| formula | case | functional | remark | result |
|---|---|---|---|---|
| Mo(110) with half a monolayer of O adsorbed at three-fold hollows in a (2×1) pattern | C atom (bonded to 3 H and N; C-N 1.45 Å) of intact adsorbed HfCp(NMe2)3, surface concentration Γ = 0.89 nm⁻² | r2SCAN ΔSCF on r2SCAN+rVV10 geometries | its lab check passed, but had no case like this; at best metastable, as a reacted form is lower; the hole is probably overscreened in this small cell | core-level C 1s binding energy (from the Fermi level, calibrated to one measured line) 285.11 eV |
| gaseous methylhydrazine (MeNHNH2) | C atom (bonded to 3 H and N), isolated molecule | RPBE ΔSCF on r2SCAN+rVV10 geometries | - | core-level C 1s binding energy (from the vacuum level, calibrated to one measured line) 291.52 eV; core-level C 1s binding-energy shift (relative to C bonded to 4 H in gaseous CH4) 0.68 eV |
| bare TaC(100) | surface C atom (bonded to 6 Ta; 2.2 Å below the surface's top heavy atom; one of 13 alike) | RPBE ΔSCF on r2SCAN+rVV10 geometries | its lab check passed, but had no case like this | core-level C 1s binding energy (from the Fermi level, calibrated to one measured line) 283.45 eV; core-level C 1s binding-energy shift (relative to the substrate's own line) 0.24 eV |
| clean RuAl(110) surface | C atom (in C2H5S; bonded to 3 H and C) of reacted EtSH (split into C2H5S (on Ru) and H (on Ru)), surface concentration Γ = 1.00 nm⁻² | PBEsol ΔSCF on r2SCAN+rVV10 geometries | its lab check passed, but had no case like this; other products may be lower | core-level C 1s binding energy (from the Fermi level, calibrated to one measured line) 284.76 eV |
| hydroxylated monoclinic ZrO2(-111) surface (4.5 bridging OH/nm²) | C atom (in C5HF6O2; bonded to H and 2 C) of reacted hexafluoroacetylacetone (enol) (split into C5HF6O2 (on Zr) and H (on O)), surface concentration Γ = 0.75 nm⁻² | r2SCAN ΔSCF on r2SCAN+rVV10 geometries | its lab check passed, but had no case like this; other products may be lower | core-level C 1s binding energy (from the vacuum level of the adsorbate-free surface, calibrated to one measured line) 290.10 eV |
| TiN(111), with a full layer of O in the places of the next N, and H on one O in three | C atom (in C6H19N2Si, which has no bond to the surface; bonded to 3 H and Si; C-Si 1.87 Å) of reacted SiMe2(NMe2)2 (turned into C6H19N2Si (with H from the slab, with no bond to the surface)), coverage 1.08 per nm² | PBEsol ΔSCF on r2SCAN+rVV10 geometries | its lab check passed, but had no case like this; an idealized termination; other products may be lower; a charge-transfer final state, so the main line may lie higher | core-level C 1s binding energy (from the Fermi level, calibrated to one measured line) 286.25 eV |
| amorphous Si3N4 with NH2 and NH surface densities of 4.3 and 4.3 nm⁻², respectively | C atom (in C5HF6O2, which has no bond to the surface; bonded to 3 F and C; one of 2 alike) of reacted hexafluoroacetylacetone (enol) (split into C5HF6O2 (with no bond to the surface) and H (on N)), surface concentration Γ = 0.86 nm⁻² | HSE06 ΔSCF on r2SCAN+rVV10 geometries | its lab check passed, but had no case like this; one small patch, and a learned potential made the glass; the surface is metastable, as it has a lower form; other products may be lower | core-level C 1s binding energy (from the vacuum level of the adsorbate-free surface, calibrated to one measured line) 296.37 eV |
| amorphous SiO2 with 4.1 Si-CH3 groups/nm² | C atom (in a molecule with no bond to the surface; bonded to H and 2 C; one of 4 alike) of intact adsorbed benzotriazole, surface concentration Γ = 0.69 nm⁻² | HSE06 ΔSCF on r2SCAN+rVV10 geometries | its lab check passed, but had no case like this; one small patch, and a learned potential made the glass | core-level C 1s binding energy (from the vacuum level of the adsorbate-free surface, calibrated to one measured line) 289.34 eV |
| (NH2 + H)/AlN(10-10) (one Al-NH2 bond per top Al, one N-H bond per top N) | C atom (in CH3Al; bonded to 3 H and Al) of the adsorbed product of the step N-H* + N-AlMe2* → (N)2AlMe* + CH4 (earlier: AlMe3 monomer binds at N-H and loses Me as CH4), surface concentration Γ = 1.08 nm⁻² | r2SCAN ΔSCF on r2SCAN+rVV10 geometries | its lab check passed, but had no case like this; the product may have lower forms | core-level C 1s binding energy (from the vacuum level of the adsorbate-free surface, calibrated to one measured line) 287.95 eV |
| pristine C54 TiSi2(001) | C atom (bonded to 3 H and C) of intact adsorbed acetic acid, surface concentration Γ = 0.64 nm⁻² | PBEsol ΔSCF on r2SCAN+rVV10 geometries | its lab check passed, but had no case like this; the thin slab distorts; the surface is metastable, as it has a lower form | core-level C 1s binding energy (from the Fermi level, calibrated to one measured line) 285.46 eV |
| bare Ir(111) surface | C atom (in C10H8Ru; bonded to 2 C and Ru, and to Ir of the surface; one of 2 alike) of reacted RuCp2 (split into C10H8Ru (on Ir) and 2 × H (on Ir)), surface concentration Γ = 0.98 nm⁻² | r2SCAN ΔSCF on r2SCAN+rVV10 geometries | its lab check passed, but had no case like this; other products may be lower | core-level C 1s binding energy (from the Fermi level, calibrated to one measured line) 284.28 eV |
| clean NiAl(110) surface | C atom (bonded to O and Ni, and to Ni of the surface; one of 2 alike) of intact adsorbed Ni(CO)4, surface concentration Γ = 1.08 nm⁻² | r2SCAN ΔSCF on r2SCAN+rVV10 geometries | its lab check passed, but had no case like this; partly dissociated, with a bond stretched by over 18%; at best metastable, as a reacted form is lower | core-level C 1s binding energy (from the Fermi level, calibrated to one measured line) 286.08 eV |
| hydroxylated m-HfO2(-111) slab with 2.3 singly coordinated and 2.3 bridge-bonded OH groups per nm² of surface | C atom (bonded to 3 H and Si; one of 3 alike) of intact adsorbed trimethyl(pyrrolidino)silane, surface concentration Γ = 0.76 nm⁻² | r2SCAN ΔSCF on r2SCAN+rVV10 geometries | its lab check passed, but had no case like this | core-level C 1s binding energy (from the vacuum level of the adsorbate-free surface, calibrated to one measured line) 289.24 eV |
| bare Cu(111) surface | C atom (in C3H7Cl2Si; bonded to 2 H and 2 C) of reacted Si(nPr)Cl3 (split into C3H7Cl2Si (on Cu) and Cl (on Cu)), surface concentration Γ = 1.14 nm⁻² | r2SCAN ΔSCF on r2SCAN+rVV10 geometries | its lab check passed, but had no case like this; other products may be lower | core-level C 1s binding energy (from the Fermi level, calibrated to one measured line) 284.32 eV |
| bare Al(111) surface | C atom (bonded to H, N and C; one of 2 alike) of intact adsorbed pyridine, surface concentration Γ = 0.91 nm⁻² | r2SCAN ΔSCF on r2SCAN+rVV10 geometries | its lab check passed, but had no case like this | core-level C 1s binding energy (from the Fermi level, calibrated to one measured line) 285.38 eV |
| bare Rh(111) surface | C atom (bonded to 3 H and Si; one of 3 alike) of intact adsorbed SiMe3Cl, surface concentration Γ = 1.01 nm⁻² | PBEsol ΔSCF on r2SCAN+rVV10 geometries | its lab check passed, but had no case like this; at best metastable, as a reacted form is lower; the hole is probably overscreened in this small cell | core-level C 1s binding energy (from the Fermi level, calibrated to one measured line) 283.97 eV |
| bare Ru(0001) | C atom (bonded to H, 2 C and Ru; one of 4 alike) of intact adsorbed tricarbonyl(1,3-cyclohexadiene)ruthenium, coverage 0.99 per nm² | r2SCAN ΔSCF on r2SCAN+rVV10 geometries | its lab check passed, but had no case like this; at best metastable, as a reacted form is lower; a charge-transfer final state, so the main line may lie higher | core-level C 1s binding energy (from the Fermi level, calibrated to one measured line) 283.92 eV |
| dimerized Si(100) (2×1) with a monolayer of H, one on each dimer atom | C atom (in C4H12NSi; bonded to 3 H and C; one of 2 alike) of the adsorbed product of the step Si-H* + SiH2(NEt2)2 → Si-SiH2(NEt2)* + HNEt2, surface concentration Γ = 0.85 nm⁻² | PBEsol ΔSCF on r2SCAN+rVV10 geometries | its lab check passed, but had no case like this; the product may have lower forms | core-level C 1s binding energy (from the vacuum level of the adsorbate-free surface, calibrated to one measured line) 289.44 eV |
| gaseous propionic acid (EtCOOH) | C atom (bonded to 2 O and C), gas phase, single molecule | HSE06 ΔSCF on r2SCAN+rVV10 geometries | - | core-level C 1s binding energy (from the vacuum level, calibrated to one measured line) 295.20 eV; core-level C 1s binding-energy shift (relative to C bonded to 4 H in gaseous CH4) 4.36 eV |
| pristine (0001) facet of α-phase Al2O3 | C atom (bonded to 3 H and C; C-C 1.49 Å) of intact adsorbed acetone, surface concentration Γ = 0.73 nm⁻² | HSE06 ΔSCF on r2SCAN+rVV10 geometries | less sure, as electrons probably drifted into a level that the hole pulls down | core-level C 1s binding energy (from the vacuum level of the adsorbate-free surface, calibrated to one measured line) 291.88 eV |
| gaseous pentaethoxoniobium (Nb(OEt)5) | C atom (bonded to 3 H and C; one of 5 alike), gas phase, single molecule | HSE06 ΔSCF on r2SCAN+rVV10 geometries | its lab check passed, but lacked some of these elements | core-level C 1s binding energy (from the vacuum level, calibrated to one measured line) 290.33 eV; core-level C 1s binding-energy shift (relative to C bonded to 4 H in gaseous CH4) -0.51 eV |
| clean surface of InGaZnO4 in the amorphous phase | C atom (in C6H15InN; bonded to 2 H, C and In) of reacted (3-dimethylaminopropyl)dimethylindium (split into C6H15InN (on O) and CH3 (on In)), surface concentration Γ = 0.86 nm⁻² | r2SCAN ΔSCF on r2SCAN+rVV10 geometries | its lab check passed, but had no case like this; one small patch, and a learned potential made the glass; other products may be lower | core-level C 1s binding energy (from the vacuum level of the adsorbate-free surface, calibrated to one measured line) 289.62 eV |
| gaseous trimethylantimony (SbMe3) | C atom (bonded to 3 H and Sb; one of 3 alike), isolated molecule | RPBE ΔSCF on r2SCAN+rVV10 geometries | its lab check passed, but lacked some of these elements | core-level C 1s binding energy (from the vacuum level, calibrated to one measured line) 289.73 eV; core-level C 1s binding-energy shift (relative to C bonded to 4 H in gaseous CH4) -1.11 eV |
| adsorbate-free (111) surface of CoSi2 with Si/Co/Si as its top three atomic layers | C atom (in C2H6ClSi; bonded to 3 H and Si; one of 2 alike) of reacted SiMe2Cl2 (split into C2H6ClSi (on Co) and Cl (on Co and Si)), surface concentration Γ = 0.91 nm⁻² | RPBE ΔSCF on r2SCAN+rVV10 geometries | its lab check passed, but had no case like this; other products may be lower | core-level C 1s binding energy (from the Fermi level, calibrated to one measured line) 283.16 eV |